When a Li$_\text{Mg}$ center in Bi$_{2}$FeMgO$_{6}$ [R3] (1 in 4) is calculated with r2SCAN+rVV10 (remark: doubtful: it includes the strain energy of another functional's geometry), the substitution energy is 2.17 eV.
When a Sn$_\text{Bi}$ center (site 2 of 2) in Bi$_{2}$Pb$_{3}$S$_{6}$ [C2/m] (25% Sn) is calculated with DFT-HSE06, the calculated widest gap near the Fermi level is 0.348 eV and the calculated gap between filled and empty levels is 0.000 eV.